## tetragonal Fe$_2$PtAu [P4/mmm, no. 123]
r2SCAN results
mean atoms-in-molecules (AIM) basin volume for Fe: 10.7 Å3
mean atoms-in-molecules (AIM) basin volume for Pt: 17.9 Å3
mean atoms-in-molecules (AIM) basin volume for Au: 18.5 Å3

## filled skutterudite LaOs$_4$P$_{12}$ [Im$\bar{3}$, no. 204]
r2SCAN results
mean atoms-in-molecules (AIM) basin volume for La: 18.9 Å3
mean atoms-in-molecules (AIM) basin volume for Os: 16.5 Å3
mean atoms-in-molecules (AIM) basin volume for P: 15.2 Å3